First-principles data

gaseous AlH2(NMe3), name: dihydrido(trimethylamine)aluminium by G0W0@ωB97X-D3(BJ)//ωB97X-D3(BJ) (remark: not checked against measurements) -> IE of occupied level 13, numbered from the top with degenerate levels merged 21.0 eV, IE of occupied level 14, numbered from the top with degenerate levels merged 24.0 eV, IE of occupied level 15, numbered from the top with degenerate levels merged 30.0 eV
a single Hf adatom at an A step (with a square microfacet) of Pd(111) by transition-state theory on RPBE with PBEsol's prefactor (remark: the same calculation in r2SCAN+rVV10 missed its lab check on barriers; the adatom is metastable, as it's lower once it enters or rearranges the surface; the slab's magnetism may be an artefact; only a scale, as the barrier is under 3 kT) -> per-path rate constant for adatom hopping on the terrace at 25 °C 1.5e+11 s⁻¹, per-path rate constant for adatom hopping on the terrace at 100 °C 2.6e+11 s⁻¹, per-path rate constant for adatom hopping on the terrace at 250 °C 4.9e+11 s⁻¹, per-path rate constant for adatom hopping on the terrace at 400 °C 6.9e+11 s⁻¹
β-Si₃N₄ [P6₃/m, hexagonal], aluminum–vacancy defect pair (Al_Si–V_N), N site with Si coordination number 3 and average bond distance 1.73 Å, supercell moment 0 μB for charge +2, 1 μB for charge +1 by HISS (remark: one charge is never the lowest (negative U); such values missed their lab check) -> emission bandwidth at 0 K for electron capture by a center of charge +2 0.64 eV
bare hexagonal La₂O₃(0001) surface, surface O atom (bonded to H and 3 La; donating an H bond to Cl; 0.4 Å above the adsorbate-free surface's top heavy atom) beside reacted HCl (split into Cl (on La) and H (on O)), coverage = 0.83/nm2 by PBEsol ΔSCF on r²SCAN+rVV10 geometries (remark: its lab check passed, but had no case like this; other products may be lower; a little less sure, as it converged slowly) -> O 1s binding energy (referenced to the vacuum level of the adsorbate-free surface, calibrated to one measured line) 535.72 eV
regular Si-Si bond with added H and NH2 near the interface of nitrided SiO2 on Si(001), 1.2 Å on the silicon side of interface no. 1 by r²SCAN (remark: one site in one model; a metastable level in HSE06; a lower structure may be missing; the same calculation in HSE06 missed its lab check) -> ε(+2/+1) − E_VBM, Si 0.00 eV
(Zn, Ti) co-doped layered hexagonal GaN with 16.7% Zn and 16.7% Ti on the cation sites, layers held flat, pinned to the wurtzite polymorph's (0001) surface mesh, biaxial in-plane strain of -2%, cation disorder from a single Ga₃₂Zn₈Ti₈N₄₈ SQS by r²SCAN+rVV10 (remark: not checked against measurements) -> unit-cell dimension a 3.145 Å, cell parameter c 5.192 Å
rutile TiO₂, clean (110) surface, ordered monolayer of the carboxylic acid C12H24O3 (R-COOH → RCOO* + H*, R = 11-hydroxyundecyl, H* on a surface anion), packing density 3.49 molecules/nm², 2 per supercell by rev-vdW-DF2 (remark: this kind of calculation missed its lab check; sensitive to the slab's thickness) -> z_max(molecules) − z_max(uncoated surface), excluding H atoms 11.0 Å
amorphous ternary oxide containing indium and gallium in a mole ratio of 1 to 2, O atom (bonded to 2 In and 1 Ga; 2.06 Å from the defect) at interstitial H (charge -1; as a hydroxyl; nearest metals Ga at 2.5 Å, Ga at 2.6 Å, In at 2.9 Å, In at 3.1 Å and Ga at 3.3 Å) by HSE06 on r²SCAN geometries (remark: such values missed their lab check; a learned potential made the glass; it may ionize in a larger cell; metals trap two of the electrons, and in HSE06 such forms are almost never as stable as charge +1) -> ¹⁷O quadrupolar coupling constant C_Q 3.91 MHz
Si-terminated MnP-type RhSi(011) slab with N in a subsurface interstitial position, b < a < c, N adlayer at 5.1 nm⁻² (4/cell), most weakly held adatom, most stable subsurface site (≤ 2.15 Å), coadsorbed atoms left on the surface by rev-vdW-DF2 -> vertical position of N above the clean surface's outermost atoms -1.74 Å, shortest N–Si distance 1.79 Å, shortest N–Rh distance 2.05 Å, distance d_N–N to the nearest neighbouring N of the overlayer 2.79 Å, atoms-in-molecules (AIM) charge of nitrogen -1.67 e
CuCl adsorbate on Al/Cu-terminated η2-CuAl(001) slab (axes b < c < a) by r²SCAN+rVV10//rev-vdW-DF2 (remark: the same calculation in rev-vdW-DF2 missed its lab check) -> adsorption energy E_ads (negative = bound) -3.88 eV, ΔEf (vs. Cu(s), HCl(g), H₂(g)) -1.41 eV
otherwise hydrogen-covered silicon (110) surface, reaction SiH4(g) → SiH3* + H* (dissociative adsorption) at two top atoms that face each other across a trough (bare Si and bare Si), periodic surface cell, 1.25 nm² by transition-state theory on rev-vdW-DF2//r²SCAN+rVV10 (remark: r2SCAN+rVV10 missed its lab check on barriers; a barrierless path may exist) -> log10 r (r in s⁻¹ per free site), from the gas phase at 1 Torr and 400 °C 4.4, log10 r (r in s⁻¹ per free site), from the gas phase at 1 Torr and 600 °C 4.3, log10 r (r in s⁻¹ per free site), from the gas phase at 1 Torr and 800 °C 4.3, log10 r (r in s⁻¹ per free site), from the gas phase at 1 Torr and 1000 °C 4.3
reaction of Sc(N(CH₃)₂)3 with Al(CH₃)₃ in the gas phase to give Sc(N(CH₃)₂)2(CH₃) and Al(N(CH₃)₂)(CH₃)₂ by PBE0-D3(BJ)//ωB97X-D3(BJ) (remark: not checked against measurements) -> enthalpy change of the reaction at 298 K 17.4 kJ mol⁻¹